1. Ni→Al substitution (Ni in place of Al) at the Σ3 (111)[1$\bar{1}$0] symmetric tilt GB in CsCl-structure RhAl, one solute per 0.61 nm² of boundary area: r2SCAN meta-GGA (remark: not checked against measurements) lowest segregation energy, referenced to a substitutional site in bulk RhAl (negative values favour segregation) -0.29 eV
2. Mn on the Rh site at the coincidence interface between RhAl(110) and O-terminated α-quartz SiO$_{2}$(0001), most compressed Rh site substituted (one solute per 1.25 nm²), 10:6 commensurate cells, misorientation 0°, SiO$_{2}$ strains 0.9% and -1.1%: r2SCAN meta-GGA (remark: not checked against measurements; an idealized interface, with no sites tried inside the SiO2; the partner has distorted) impurity segregation energy with respect to a substitutional lattice site in bulk RhAl (negative if bound) -0.59 eV